Formula, Space group, Functional, Computed band-gap energy [eV]
K2CuSb, Cmcm, r2SCAN+rVV10, 1.30